Calculated properties

crystal & case & theory & remark & orders of magnitude by which uptake on W(110) is faster than on Si$_3$N$_4$ at 150 °C & orders of magnitude by which uptake on W(110) is faster than on Si$_3$N$_4$ at 250 °C & orders of magnitude by which uptake on W(110) is faster than on Si$_3$N$_4$ at 350 °C \\
\hline
bare W(110) vs. amorphous Si$_3$N$_4$ (4.3 nm⁻² NH$_2$, 4.3 nm⁻² NH) & initial uptake of tetrakis(dimethylamido)hafnium after the inhibitor isopropanol (100 Pa; a full layer wherever it stays), under 10 Pa of precursor & transition-state theory on optB88-vdW//r2SCAN+rVV10 (no better than guessing on published processes) & r2SCAN+rVV10 missed its lab check on sticking probabilities; first steps on ideal surfaces, not a film's selectivity; one patch of a glass that a learned potential made; the slab has a lower form; this approach missed its lab check on selectivity; uptake on Si3N4 is rough; uptake on W(110) may be too low & -18.3 & -15.2 & -12.7 \\